Simulation summary

clean Ir(111) surface, C atom (bonded to 3 H and C; one of 2 alike) of intact adsorbed HNEt2, adsorbed at a surface density of 0.98 × 10¹⁴ per cm² by RPBE ΔSCF on r²SCAN+rVV10 geometries (remark: its lab check passed, but had no case like this) => C 1s binding energy (referenced to the Fermi level, calibrated to one measured line) 284.52 eV
lone Mg adatom at a square-microfaceted A step on Pt(111) by transition-state theory on PBEsol (remark: the same calculation in r2SCAN+rVV10 missed its lab check on barriers; the prefactor is assumed, and may be tenfold off) => rate constant k(25 °C) per path for descent of the step by the exchange mechanism 3.7 s⁻¹, rate constant k(100 °C) per path for descent of the step by the exchange mechanism 920 s⁻¹, rate constant k(250 °C) per path for descent of the step by the exchange mechanism 500000 s⁻¹, rate constant k(400 °C) per path for descent of the step by the exchange mechanism 1.7e+07 s⁻¹
gas-phase oxygen transfer TaHCp2 + N2O → TaH(O)Cp2 + N2 by PW6B95-D3(BJ)//ωB97X-D3(BJ) (remark: the same calculation in ωB97M-V missed its lab check on transition metals' reaction enthalpies; strong spin-orbit coupling is left out) => ΔH_rxn at 298 K -454.6 kJ/mol
AlV2C (P63/mmc, no. 194), Sn diffusion via vacancies, on the Al sublattice, in a pair with one Al vacancy by optB86b-vdW on r²SCAN geometries (remark: not checked against measurements; activation energies built on it missed their lab check) => migration barrier within the (001) plane 0.77 eV, highest transition-state energy among the impurity hops, referenced to the ground-state impurity–vacancy complex 0.59 eV
β-Si3N4(0001) functionalized with NH2 at 6.0/nm² and NH at 6.0/nm², band of the Si-N stretch of NH2 bonded to Hf and Si (2 modes per cell) at the reacting site after the step N-HfCl(NH2)2* + NH3 → N-Hf(NH2)3* + HCl (earlier: HfCl4 binds at N-H and loses Cl as HCl, then NH3 replaces the grafted group's Cl with NH2, releasing HCl (twice)), cell area 1.5 nm² by DFT (PBEsol) (remark: not checked against measurements; the product may have lower forms; less sure, as it couples to atoms that were held; rough, from few k-points) => IR intensity per cell summed over both in-plane directions 160 km/mol
hydroxylated (-111) surface of monoclinic HfO2 with 2.3 terminal OH/nm² and 2.3 bridging OH/nm², band of the O-H stretch of OH bonded to Hf and Ru (one mode per cell) at the reacting site after the step O-H* + Ru(EtCp)(dmpd) → O-Ru(EtCp)* + Hdmpd (dmpd = 2,4-dimethylpentadienyl), cell area 1.3 nm² by DFT (PBEsol) (remark: not checked against measurements; the product may have lower forms) => infrared intensity I⊥ (per cell, field perpendicular to the surface plane) 2.1 km/mol
α-cristobalite SiO2(101) with 4.9 single silanols per nm², band of the O-H stretch of weakly hydrogen-bonded OH bonded to Si (the lower in wavenumber of 2 such; one mode per cell) at the reacting site before the step O-H* + BCl3 → O-BCl2* + HCl, 1.6 nm² cell by r²SCAN+rVV10 (remark: such values missed their lab check in r2SCAN+rVV10; rough for a hydrogen-bonded group) => fundamental frequency in the Morse oscillator model 3500 1/cm
Si_i point defect near the SiO2-on-Si3N4 interface, interface 1, 2.3 Å into a-Si3N4, charge +2: bonded to 2 N, charge -2: bonded to 1 N + 3 Si by hybrid DFT (HSE06) (remark: one site in one model; its rebonding leaves an atom further out short of a bond) => integrated spin density in charge state +1 1 μ_B, distance from the Si atom to its nearest bonded neighbor, N, in the +1 charge state 1.772 Å, net atomic charge on the Si atom from IAO population analysis, charge state +1 0.74 e, largest Hirshfeld-projected spin on any one atom, an Si atom, charge state +1 0.36 μ_B
amorphous In-Zn oxide (In:Zn = 1:5), O atom (bonded to 4 Zn; 3.18 Å from the defect) at interstitial H (charge +1; as a hydroxyl; nearest metals Zn at 2.3 Å, Zn at 2.4 Å, Zn at 2.6 Å, Zn at 2.7 Å and Zn at 2.8 Å) by DFT (r2SCAN) (remark: such values missed their lab check; a learned potential made the glass; includes a lasting rearrangement of the glass) => ¹⁷O C_Q -1.89 MHz, asymmetry ηQ of the quadrupole coupling tensor 0.56
non-crystalline In-Ga oxide of metal composition In:Ga = 1:5, O atom (bonded to 1 In and 2 Ga; 3.12 Å from the defect) at interstitial H (charge +1; as a hydroxyl; nearest metals Ga at 2.3 Å, Ga at 2.5 Å, In at 2.5 Å, Ga at 2.6 Å and Ga at 3.0 Å) by HSE06 on r²SCAN geometries (remark: such values missed their lab check; a learned potential made the glass) => ¹⁷O C_Q -5.23 MHz
[1-210] symmetric tilt grain boundary with boundary plane (20-25) in hcp Ti by LAK + Landauer transport (remark: the same calculation in r2SCAN missed its lab check) => area-normalized resistance 1.51 fΩ m², mean probability of electron backscattering at the interface 49.0 %, ballistic Landauer conductance per unit area 0.3252 ×10¹⁵ S/m²
wet-etch step in which aqueous OH⁻ cleaves Si(OH)3-F at the Si-F bond, microsolvated by 6 extra waters, 1 mol/L etchant, associative route by LC-ωPBE-D3(BJ)/SMD//B3LYP-D4 (remark: this method missed its lab check) => ΔG‡(25 °C, largest rise from reactants or any earlier minimum) 61.5 kJ/mol, lg(k/s⁻¹) per bond from Eyring theory at 25 °C and c(etchant) = 1 mol/L 2.0